According to PET-OMat-S (machine-learned potential), BaAg2O2 (barium silver oxide) (space group I41/amd) ((110) biaxial strain, ε = -0.5%) has a strain energy per atom of 0.351 meV per atom and a ⟨σ_∥⟩ (tension positive) of -0.585 GPa.
According to SevenNet-l3i5 (machine-learned potential), Pb2HfZrO6 (lead hafnium zirconium oxide) (space group P4/mmm) has a K_0 of 159 GPa.
According to PET-OMAD-S (machine-learned potential), Al3Ga3PSb5 (space group P3m1) has a formation energy per atom of -0.1 eV/atom.
According to RPBE, SrCaNb2O6 (strontium calcium niobium oxide) (space group P4/mmm) has a calculated band gap E_g of 0.0 eV.